Simulation summary

## Y-doped ferroelectric HfO₂ (Pca21, 12.5% cation substitution, 3.12% of O sites vacant for charge compensation) with dopants filling adjacent (001) cation planes one after another, stress-free, Hf28Y4O62 cell, lowest unconstrained path found for polarization reversal in 32 formula units
HSE06 on r2SCAN+rVV10 geometries results
remark: not checked against measurements; a more distorted form of the stress-free polar phase is lower
polarization switching barrier: 18.2 meV per formula unit

## magnesium- and hafnium-codoped wurtzite AlN, with 16.7% and 16.7% of cation sites occupied, respectively, (0001) film at +3% biaxial strain, one quasi-random Al32Mg8Hf8N48 cell, uniform polarization reversal through the layered hexagonal structure
HSE06 on r2SCAN+rVV10 geometries results
remark: not checked against measurements
polarization switching barrier: 89.7 meV per formula unit

## wurtzite-structure Zn₀.₆₇Mg₀.₃₃O with 4.17% cation-site occupancy by indium and 2.08% charge-compensating metal-site vacancies, stress-free, one quasi-random Zn29Mg16In2O48 cell, lowest unconstrained path found for polarization reversal in 48 formula units
r2SCAN+rVV10 results
remark: not checked against measurements
polarization switching barrier: 24.8 meV per formula unit

## zinc- and hafnium-codoped wurtzite Al₀.₆₇Sc₀.₃₃N, with 8.33% and 8.33% of cation sites occupied, respectively, stress-free, one quasi-random Al24Sc16Hf4Zn4N48 cell, lowest unconstrained path found for polarization reversal in 48 formula units
DFT (r2SCAN) results
remark: not checked against measurements
polarization switching barrier: 45.8 meV per formula unit

## polar orthorhombic (Pca21) HfO₂ with Y on 3.12% of the cation sites and H on 1.56% of the anion sites, stress-free, one quasi-random Hf31YO63H cell, lowest unconstrained path found for polarization reversal in 32 formula units
DFT (r2SCAN) results
remark: not checked against measurements
polarization switching barrier: 65.8 meV per formula unit

## polar orthorhombic (Pca21) ZrO2 with Sc on 9.38% of the cation sites and V on 9.38% of the cation sites, stress-free, one quasi-random Zr26Sc3V3O64 cell, lowest unconstrained path found for polarization reversal in 32 formula units
DFT (r2SCAN) results
remark: not checked against measurements
polarization switching barrier: 5.9 meV per formula unit

## magnesium- and zirconium-codoped wurtzite AlN, with 8.33% and 8.33% of cation sites occupied, respectively, (0001) film at +3% biaxial strain, one quasi-random Al40Mg4Zr4N48 cell, lowest unconstrained path found for polarization reversal in 48 formula units
HSE06 on r2SCAN+rVV10 geometries results
remark: not checked against measurements
polarization switching barrier: 62.4 meV per formula unit

## zinc- and molybdenum-codoped wurtzite GaN, with 37.5% and 12.5% of cation sites occupied, respectively, stress-free, one quasi-random Ga24Zn18Mo6N48 cell, lowest unconstrained path found for polarization reversal in 48 formula units
HSE06 on r2SCAN+rVV10 geometries results
remark: not checked against measurements; a structure wasn't relaxed in its final electronic state; a structure has almost no gap, so the k-mesh may be too coarse; sensitive to the k-mesh or electronic state
polarization switching barrier: 62.8 meV per formula unit

## strontium- and titanium-codoped wurtzite AlN, with 12.5% and 12.5% of cation sites occupied, respectively, stress-free, one quasi-random Al36Sr6Ti6N48 cell, uniform polarization reversal through the layered hexagonal structure
DFT (PBEsol) results
remark: not checked against measurements
polarization switching barrier: 174.3 meV per formula unit
end-point energy difference of the switching path (final minus initial) at fixed dopant arrangement: -5.0 meV per formula unit
spontaneous polarisation along c, taken as half the switched charge: 122.0 μC/cm2

## polar Pca2₁ HfO₂ containing Gd on 12.5% of cation sites together with compensating O-site vacancies on 3.12% of O sites, (001) film at +2% biaxial strain, one quasi-random Hf28Gd4O62 cell, uniform polarization reversal with oxygen crossing the cation planes, through Pbcm
r2SCAN+rVV10 results
remark: not checked against measurements
polarization switching barrier: 183.3 meV per formula unit
end-point energy difference of the switching path (final minus initial) at fixed dopant arrangement: 27.7 meV per formula unit
spontaneous polarisation along c, taken as half the switched charge: 69.9 μC/cm2

## Hf₀.₅Zr₀.₅O₂ (polar orthorhombic, Pca2_1) with Mg on 3.12% of cation sites and O-site vacancies of which 1.56% of O sites are compensating and 1.56% uncompensated, stress-free, one quasi-random Zr16Hf15MgO62 cell, uniform polarization reversal with the polar and spacer layers swapping roles
DFT-LDA results
remark: not checked against measurements
polarization switching barrier: 51.4 meV per formula unit
end-point energy difference of the switching path (final minus initial) at fixed dopant arrangement: 24.2 meV per formula unit
spontaneous polarisation along c, taken as half the switched charge: 52.0 μC/cm2

## wurtzite GaN with Zn on 6.25% of the cation sites and W on 2.08% of the cation sites, stress-free, one quasi-random Ga44Zn3WN48 cell, uniform polarization reversal through the layered hexagonal structure
DFT (PBEsol) results
remark: not checked against measurements
polarization switching barrier: 408.6 meV per formula unit
end-point energy difference of the switching path (final minus initial) at fixed dopant arrangement: -3.1 meV per formula unit
spontaneous polarisation along c, taken as half the switched charge: 132.8 μC/cm2

## polar Pca2₁ HfO₂ containing La on 6.25% of cation sites together with compensating O-site vacancies on 1.56% of O sites, (001) film at +2% biaxial strain, one quasi-random Hf30La2O63 cell, uniform polarization reversal through the tetragonal structure
DFT (PBEsol) results
remark: not checked against measurements; the tetragonal structure is no minimum here, so the path may pass by others
polarization switching barrier: 52.8 meV per formula unit
end-point energy difference of the switching path (final minus initial) at fixed dopant arrangement: 36.0 meV per formula unit
spontaneous polarisation along c, taken as half the switched charge: 40.9 μC/cm2

## polar orthorhombic (Pca21) ZrO₂ with Al on 6.25% of the cation sites and Cl on 3.12% of the anion sites, stress-free, one quasi-random Zr30Al2O62Cl2 cell, uniform polarization reversal with oxygen crossing the cation planes, through Pbcm
HSE06 on r2SCAN+rVV10 geometries results
remark: not checked against measurements
polarization switching barrier: 153.8 meV per formula unit

## polar Pca2₁ HfO₂ containing Gd on 6.25% of cation sites together with compensating O-site vacancies on 1.56% of O sites, (001) film at 0% biaxial strain, one quasi-random Hf30Gd2O63 cell, uniform polarization reversal through the tetragonal structure
DFT-LDA results
remark: not checked against measurements
polarization switching barrier: 65.3 meV per formula unit
end-point energy difference of the switching path (final minus initial) at fixed dopant arrangement: 21.4 meV per formula unit
spontaneous polarisation along c, taken as half the switched charge: 51.5 μC/cm2

## ZrO₂ (Pca2₁), (101) film at -2% biaxial strain, lowest unconstrained path found for polarization reversal in 32 formula units
r2SCAN+rVV10 results
remark: not checked against measurements
polarization switching barrier: 40.0 meV per formula unit

## magnesium- and germanium-codoped wurtzite GaN, with 16.7% and 16.7% of cation sites occupied, respectively, stress-free, one quasi-random Ga32Mg8Ge8N48 cell, uniform polarization reversal through the layered hexagonal structure
DFT (PBEsol) results
remark: not checked against measurements
polarization switching barrier: 383.3 meV per formula unit
end-point energy difference of the switching path (final minus initial) at fixed dopant arrangement: 1.5 meV per formula unit
spontaneous polarisation along c, taken as half the switched charge: 131.5 μC/cm2

## wurtzite-structure Zn₀.₆₇Mg₀.₃₃O with 12.5% cation-site occupancy by indium and 6.25% charge-compensating metal-site vacancies, stress-free, one quasi-random Zn23Mg16In6O48 cell, lowest unconstrained path found for polarization reversal in 48 formula units
HSE06 on r2SCAN+rVV10 geometries results
remark: not checked against measurements; the path passes a structure below both polar states
polarization switching barrier: 8.3 meV per formula unit

## polar Pca2₁ ZrO₂ containing Nd on 6.25% of cation sites together with compensating O-site vacancies on 1.56% of O sites, (111) film at 0% biaxial strain, one quasi-random Zr30Nd2O63 cell, uniform polarization reversal with oxygen crossing the cation planes, through Pbcm
HSE06 on r2SCAN+rVV10 geometries results
remark: not checked against measurements
polarization switching barrier: 154.7 meV per formula unit

## polar orthorhombic (Pca21) ZrO2 with Ga on 6.25% of the cation sites and compensating vacancies on 1.56% of the O sites, (111) film at +1% biaxial strain, one quasi-random Zr30Ga2O63 cell, uniform polarization reversal with the polar and spacer layers swapping roles
DFT-LDA results
remark: not checked against measurements
polarization switching barrier: 31.9 meV per formula unit
end-point energy difference of the switching path (final minus initial) at fixed dopant arrangement: 27.1 meV per formula unit
spontaneous polarisation along c, taken as half the switched charge: 44.5 μC/cm2

## calcium- and titanium-codoped wurtzite AlN, with 8.33% and 8.33% of cation sites occupied, respectively, (0001) film at 0% biaxial strain, one quasi-random Al40Ca4Ti4N48 cell, lowest unconstrained path found for polarization reversal in 48 formula units
HSE06 on r2SCAN+rVV10 geometries results
remark: not checked against measurements
polarization switching barrier: 78.5 meV per formula unit

## polar orthorhombic (Pca21) Hf0.5Zr0.5O2, (011) film at -1% biaxial strain, one quasi-random Hf16Zr16O64 cell, lowest unconstrained path found for polarization reversal in 32 formula units
DFT (PBEsol) results
remark: not checked against measurements
polarization switching barrier: 32.0 meV per formula unit

## polar Pca2₁ HfO₂ containing Be on 3.12% of cation sites together with compensating O-site vacancies on 1.56% of O sites, (111) film at 0% biaxial strain, one quasi-random Hf31BeO63 cell, uniform polarization reversal with the polar and spacer layers swapping roles
HSE06 on r2SCAN+rVV10 geometries results
remark: not checked against measurements; may be too low, as this method's own top may lie elsewhere; another path to the same state is lower
polarization switching barrier: 63.5 meV per formula unit

## w-ZnO with 8.33% S on the anion sublattice, stress-free, Zn48O44S4 cell, lowest unconstrained path found for polarization reversal in 48 formula units
DFT (r2SCAN) results
remark: not checked against measurements
polarization switching barrier: 61.6 meV per formula unit

## polar Pca2₁ ZrO₂ containing Er on 6.25% of cation sites together with compensating O-site vacancies on 1.56% of O sites, (111) film at +2% biaxial strain, one quasi-random Zr30Er2O63 cell, uniform polarization reversal through the tetragonal structure
DFT-LDA results
remark: not checked against measurements
polarization switching barrier: 19.1 meV per formula unit
end-point energy difference of the switching path (final minus initial) at fixed dopant arrangement: 9.2 meV per formula unit
spontaneous polarisation along c, taken as half the switched charge: 45.3 μC/cm2

## polar Pca2₁ phase of HfO₂ with 6.25 cat.% La and 6.25 cat.% Nb, (001) film at +2% biaxial strain, one quasi-random Hf28La2Nb2O64 cell, uniform polarization reversal with the polar and spacer layers swapping roles
DFT (r2SCAN) results
remark: not checked against measurements
polarization switching barrier: 2.6 meV per formula unit
end-point energy difference of the switching path (final minus initial) at fixed dopant arrangement: -3.1 meV per formula unit
spontaneous polarisation along c, taken as half the switched charge: 39.3 μC/cm2

## calcium- and tin-codoped wurtzite GaN, with 12.5% and 12.5% of cation sites occupied, respectively, stress-free, one quasi-random Ga36Ca6Sn6N48 cell, lowest unconstrained path found for polarization reversal in 48 formula units
r2SCAN+rVV10 results
remark: not checked against measurements
polarization switching barrier: 83.1 meV per formula unit

## polar Pca2₁ Hf₀.₅Zr₀.₅O₂ containing Sr on 3.12% of cation sites together with compensating O-site vacancies on 1.56% of O sites, (111) film at -2% biaxial strain, one quasi-random Zr16Hf15SrO63 cell, uniform polarization reversal with the polar and spacer layers swapping roles
r2SCAN+rVV10 results
remark: not checked against measurements
polarization switching barrier: 48.3 meV per formula unit
end-point energy difference of the switching path (final minus initial) at fixed dopant arrangement: 31.7 meV per formula unit
spontaneous polarisation along c, taken as half the switched charge: 51.5 μC/cm2
out-of-plane spontaneous polarisation: 30.7 μC/cm2

## lithium- and phosphorus-codoped wurtzite GaN, with 4.17% and 4.17% of cation sites occupied, respectively, stress-free, one quasi-random Ga44Li2P2N48 cell, uniform polarization reversal through the layered hexagonal structure
DFT (PBEsol) results
remark: not checked against measurements
polarization switching barrier: 434.6 meV per formula unit
end-point energy difference of the switching path (final minus initial) at fixed dopant arrangement: 2.3 meV per formula unit
spontaneous polarisation along c, taken as half the switched charge: 135.1 μC/cm2

## polar Pca2₁ phase of ZrO₂ with 6.25 cat.% Sc and 3.12 cat.% Mo, stress-free, one quasi-random Zr29Sc2MoO64 cell, uniform polarization reversal through the tetragonal structure
HSE06 on r2SCAN+rVV10 geometries results
remark: not checked against measurements
polarization switching barrier: 29.2 meV per formula unit

## polar o-phase (Pca21) HfO₂ containing uncompensated O vacancies at a site concentration of 3.12%, (111) film at +2% biaxial strain, Hf32O62 cell, uniform polarization reversal with the polar and spacer layers swapping roles
r2SCAN+rVV10 results
remark: not checked against measurements; another path to the same state is lower
polarization switching barrier: 82.4 meV per formula unit

## polar orthorhombic (Pca21) ZrO2 with Y on 3.12% of the cation sites and H on 1.56% of the anion sites, stress-free, one quasi-random Zr31YO63H cell, uniform polarization reversal with oxygen crossing the cation planes, through Pbcm
HSE06 on r2SCAN+rVV10 geometries results
remark: not checked against measurements
polarization switching barrier: 160.9 meV per formula unit